Task: estimate the DFT (r2SCAN) result for AlCu9NiRu (P3m1) (remark: doubtful: it includes the strain energy of another functional's geometry).
Answer: formation energy per atom 0.07 eV/atom